DFT results

At the r²SCAN+rVV10 level, a surface Mo atom (bonded to 10 Mo, and to N of the adsorbate; 0.1 Å above the adsorbate-free surface's top heavy atom; one of 3 alike) beside the adsorbed product of the step NMe2* → NMe* + CH3* (earlier: NMe2 is adsorbed alone) on bare Mo(110) (coverage 0.89 per nm²) (remark: the product may have lower forms) shows a smallest bonded Mo–Mo distance of 2.64 angstrom, a length of the longest molybdenum–molybdenum bond of 3.14 angstrom and an interatomic distance of the Mo-N bond (substrate to adsorbate) of 2.09 angstrom.